First-principles data

Ca$_3$CeTh$_2$P$_6$ [C2/m] | r2SCAN+rVV10 | electron band mass: 8.30 mₑ